## NaAg2BiBr3Cl3 in P1
PET-OMat-S (machine-learned potential) results
formation energy per atom: -1.0 eV per atom

## Pt₅InP in #123
rSCAN results
remark: doubtful: it includes the strain energy of another functional's geometry
formation energy per atom: -0.5 eV per atom

## ScCuRhSi₂ in #119
AM05 results
formation energy per atom: -0.8 eV per atom

## Au2AgCu in P4/mmm
AM05 results
formation energy per atom: -0.1 eV per atom

## NaIrSe2 in P-3m1
r²SCAN results
formation energy per atom: -0.8 eV per atom

## Pt₃Cd in #65
r²SCAN-L results
formation energy per atom: -0.2 eV per atom

## Zr₆CB₅ in #123
SevenNet-l3i5 (machine-learned potential) results
formation energy per atom: -0.5 eV per atom

## Ti2GaSb3 in P-4m2
r²SCAN results
formation energy per atom: -0.4 eV per atom

## VMoPd in #129
vdW-DF3-opt2 results
remark: doubtful: it includes the strain energy of another functional's geometry
formation energy per atom: -0.2 eV per atom

## ordered BaS₀.₂Se₀.₈ in #71
LDA results
remark: doubtful: it includes the strain energy of another functional's geometry
formation energy per atom: -2.1 eV per atom

## ScWN₃ in #40
PBEsol results
formation energy per atom: -1.0 eV per atom

## KNa2AsS4 in I-42m
r²SCAN+rVV10 results
formation energy per atom: -1.0 eV per atom

## ZrNb₂Al in #123
HSE06 results
formation energy per atom: -0.1 eV per atom

## RbTlGe₂Cl₆ in #146
PET-OMAD-S (machine-learned potential) results
formation energy per atom: -1.1 eV per atom

## BaPt4Mg in F-43m
PBEsol results
formation energy per atom: -0.6 eV per atom

## Ta₂W₂Ru in #139
r²SCAN results
formation energy per atom: -0.2 eV per atom

## Ba3Au2Zn2As4 in P-3m1
MACE-MPA-0 (machine-learned potential) results
formation energy per atom: -0.8 eV per atom

## VMn₃Ge₂C₂ in #156
PET-OMat-S (machine-learned potential) results
formation energy per atom: -0.2 eV per atom

## TiIrRhGa in #216
PBEsol results
formation energy per atom: -0.8 eV per atom

## SbAsV2O8 in P2
LAK results
remark: doubtful: it includes the strain energy of another functional's geometry
formation energy per atom: -2.1 eV per atom

## MnPd₂Pt in #123
LDA results
formation energy per atom: -0.1 eV per atom

## Ag2AuTlTiTe4 in P-42m
HSE06 results
formation energy per atom: -0.4 eV per atom

## C15 SrPt₂
optPBE-vdW results
formation energy per atom: -0.9 eV per atom

## Hf2ZrRh in P4/mmm
r²SCAN results
formation energy per atom: -0.5 eV per atom

## HgSnSTe in #12
r²SCAN+SOC results
remark: doubtful: it includes the strain energy of another functional's geometry
formation energy per atom: -0.2 eV per atom

## SrPbF₆ in #225
r²SCAN results
formation energy per atom: -2.9 eV per atom

## YCdCu in #107
PBEsol results
formation energy per atom: -0.2 eV per atom

## SrMg₂Zn₂ in #139
PET-MAD-S 1.6 (machine-learned potential) results
formation energy per atom: -0.2 eV per atom

## ordered Sb₂STe₀.₅Se₁.₅ in #6
PET-MAD-S 1.6+D3(BJ) (machine-learned potential) results
formation energy per atom: -0.3 eV per atom

## TaSiC₂ in #186
AM05 results
remark: doubtful: it includes the strain energy of another functional's geometry
formation energy per atom: 0.1 eV per atom

## HfSn₂S₄Se₂ in #8
rVV10 results
formation energy per atom: -0.8 eV per atom

## Na₃NbS₂Se₂ in #42
OFR2 results
formation energy per atom: -1.1 eV per atom